crystal, symmetry, method, result
intermetallic Zr2Ni2Sn, Cmmm, WC, density of states within about 0.2 eV of the Fermi energy 0.632 states/eV per atom
zirconium tantalum tungsten silicide ZrTaW2Si2, Fmm2, HSE06, density of states within about 0.2 eV of the Fermi energy 0.583 states/eV per atom
cerium silver oxide CeAgO, P4/nmm, PBEsol, density of states within about 0.2 eV of the Fermi energy 2.311 states/eV per atom; spin polarisation of the electronic states near the Fermi level 79.12 %; G_VRH 32.48 GPa; Hill-averaged Young's modulus 84.89 GPa; elastic tensor component C11 128.1 GPa; elastic tensor component C12 44.99 GPa
EuSb2O4I, P4/mmm, r2SCAN, density of states within about 0.2 eV of the Fermi energy 0.401 states/eV per atom; spin polarisation of the electronic states near the Fermi level 70.76 %; maximum local spin moment 5.948 Bohr magnetons